compound; case; method; remark; integrated IR absorption intensity per cell, polarised along the surface normal [km/mol]
α-cristobalite SiO2(101) with 4.9 single silanols per nm²; band of the torsion of OH bonded to Si (one mode per cell) at the reacting site after the step O-HfBr3* + NH3 → O-HfBr2(NH2)* + HBr (earlier: HfBr4 binds at O-H and loses Br as HBr), 1.6 nm² cell; r2SCAN+rVV10; "not checked against measurements; the product may have lower forms"; 0.0